Simulation summary

When a freestanding HfO2 membrane with (110) faces and 8 cation layers, derived from the monoclinic P21/c polymorph (1 HF(ads) per side per cell, cell area 38 Å²) is calculated with r2SCAN+rVV10 (remark: not checked against measurements), the mean effective coordination number CN_eff for cation plane 1 from the top surface and its counterpart from the bottom surface is 5.8, the mean effective coordination number CN_eff for cation plane 2 from the top surface and its counterpart from the bottom surface is 6.8, the mean effective coordination number CN_eff for cation plane 3 from the top surface and its counterpart from the bottom surface is 6.7 and the mean effective coordination number CN_eff for cation plane 4 from the top surface and its counterpart from the bottom surface is 6.8. When a freestanding Hf0.5Zr0.5O2 membrane with (001) faces and 4 cation layers, derived from the monoclinic P21/c polymorph (layered Hf/Zr ordering, 2 adsorbed H2O per face, 27 Å² surface cell) is calculated with r2SCAN+rVV10 (remark: not checked against measurements; sensitive to the arrangement of H), the effective coordination number (ECoN) of cation layer 1 from the higher-vacuum-level surface is 6.6, the effective coordination number (ECoN) of cation layer 2 from the higher-vacuum-level surface is 6.7, the effective coordination number (ECoN) of cation layer 3 from the higher-vacuum-level surface is 6.7 and the effective coordination number (ECoN) of cation layer 4 from the higher-vacuum-level surface is 6.6. When a free-standing wurtzite (P6_3mc) ZnO(11-20) slab with 10 cation layers (1 O replaced by NH on each surface per 29 Å² cell) is calculated with r2SCAN+rVV10 (remark: not checked against measurements), the mean effective coordination number CN_eff for cation plane 1 from the top surface and its counterpart from the bottom surface is 2.9, the mean effective coordination number CN_eff for cation plane 2 from the top surface and its counterpart from the bottom surface is 4.0, the mean effective coordination number CN_eff for cation plane 3 from the top surface and its counterpart from the bottom surface is 4.0, the mean effective coordination number CN_eff for cation plane 4 from the top surface and its counterpart from the bottom surface is 4.0 and the mean effective coordination number CN_eff for cation plane 5 from the top surface and its counterpart from the bottom surface is 4.0. When a free-standing (111) film of 5 cation layers cut from polar orthorhombic (Pca21) ZrO2 (polar axis c, 1×2 cell, with 1 × (O²⁻ added on the positive face and O²⁻ taken off on the negative face) per 92 Å² cell) is calculated with r2SCAN+rVV10 (remark: not checked against measurements), the CN_eff (cation layer 1 from the polarization's positive face) is 5.4, the CN_eff (cation layer 2 from the polarization's positive face) is 6.8, the CN_eff (cation layer 3 from the polarization's positive face) is 6.8, the CN_eff (cation layer 4 from the polarization's positive face) is 6.7 and the CN_eff (cation layer 5 from the polarization's positive face) is 5.5. When a free-standing wurtzite (P6_3mc) AlN(0001) slab with 4 cation layers (bare, faces named by its polarization as cut) is calculated with r2SCAN+rVV10 (remark: not checked against measurements; the film left that phase as it relaxed, and what it became depends on the search), the CN_eff (cation layer 1 from the polarization's positive face) is 3.4, the CN_eff (cation layer 2 from the polarization's positive face) is 3.4, the CN_eff (cation layer 3 from the polarization's positive face) is 3.4 and the CN_eff (cation layer 4 from the polarization's positive face) is 3.4. When a free-standing wurtzite (P6_3mc) GaN(10-10) slab with 2 cation layers (bare surfaces) is calculated with r2SCAN+rVV10 (remark: not checked against measurements; the film left that phase as it relaxed, and what it became depends on the search), the mean effective coordination number CN_eff for cation plane 1 from the top surface and its counterpart from the bottom surface is 3.3. When a free-standing (001) film of 3 cation layers cut from rutile (P42/mnm) SnO2 (bare) is calculated with r2SCAN+rVV10 (remark: not checked against measurements), the mean effective coordination number CN_eff for cation plane 1 from the top surface and its counterpart from the bottom surface is 3.9 and the mean effective coordination number CN_eff for cation plane 2 from the top surface and its counterpart from the bottom surface is 5.5. We ran r2SCAN+rVV10 on a free-standing (0001) film of 2 cation layers cut from hexagonal (P-3m1) La2O3 (hkl relative to a 3.9 Å × 3.9 Å × 6.1 Å cell, unpassivated) (remark: not checked against measurements) and found that its mean effective coordination number CN_eff for cation plane 1 from the top surface and its counterpart from the bottom surface is 4.9. When a free-standing rutile (P42/mnm) TiO2(110) slab with 2 cation layers (bare surfaces) is calculated with r2SCAN+rVV10 (remark: not checked against measurements), the mean effective coordination number CN_eff for cation plane 1 from the top surface and its counterpart from the bottom surface is 4.9. We ran r2SCAN+rVV10 on a free-standing α-Al2O3(11-20) slab (corundum, R-3c) with 8 cation layers (hkl relative to a 4.8 Å × 4.8 Å × 13.0 Å cell, unpassivated) (remark: not checked against measurements) and found that its mean effective coordination number CN_eff for cation plane 1 from the top surface and its counterpart from the bottom surface is 4.5, its mean effective coordination number CN_eff for cation plane 2 from the top surface and its counterpart from the bottom surface is 5.8, its mean effective coordination number CN_eff for cation plane 3 from the top surface and its counterpart from the bottom surface is 5.8 and its mean effective coordination number CN_eff for cation plane 4 from the top surface and its counterpart from the bottom surface is 5.8. We ran r2SCAN+rVV10 on a free-standing (111)-cut slab of CaF₂-type CeO2 (Fm-3m) containing 6 cation planes (bare surfaces) (remark: not checked against measurements) and found that its mean effective coordination number CN_eff for cation plane 1 from the top surface and its counterpart from the bottom surface is 7.0, its mean effective coordination number CN_eff for cation plane 2 from the top surface and its counterpart from the bottom surface is 8.0 and its mean effective coordination number CN_eff for cation plane 3 from the top surface and its counterpart from the bottom surface is 8.0. We ran r2SCAN+rVV10 on a free-standing (110) film of 10 cation layers cut from rock salt (Fm-3m) MgO (at +2% biaxial strain, bare) (remark: not checked against measurements) and found that its mean effective coordination number CN_eff for cation plane 1 from the top surface and its counterpart from the bottom surface is 3.8, its mean effective coordination number CN_eff for cation plane 2 from the top surface and its counterpart from the bottom surface is 5.8, its mean effective coordination number CN_eff for cation plane 3 from the top surface and its counterpart from the bottom surface is 6.0, its mean effective coordination number CN_eff for cation plane 4 from the top surface and its counterpart from the bottom surface is 6.0 and its mean effective coordination number CN_eff for cation plane 5 from the top surface and its counterpart from the bottom surface is 6.0.